Computed values

Compound, Space group, Case, Functional, Remark, Top optical phonon [cm-1]
Cd2RbCsP2, "P4mm, no. 99", -, PBEsol0+SOC, without LO-TO splitting, 260
VHfSi2C4, "P3m1, no. 156", -, HSE, without LO-TO splitting, 906
arsenopyrite-type FeAsTe, -, "ε_[010] = -2%, uniaxial", N12, without LO-TO splitting, 354
Ga4InMgS8, "F-43m, no. 216", -, CHGNet 0.3.0 (machine-learned potential), without LO-TO splitting, 321
B3N2P, Imm2, +2.4% biaxial strain in the (100) plane, GGA-PBEsol, without LO-TO splitting, 936
WRh2Al3, P4/mmm, -, GGA-PBEsol, without LO-TO splitting, 399
YLaSi2, Amm2, -, GGA-PBEsol, without LO-TO splitting, 337
RhCsTe2, "R-3m, no. 166", -, PET-OMat-S (machine-learned potential), without LO-TO splitting, 190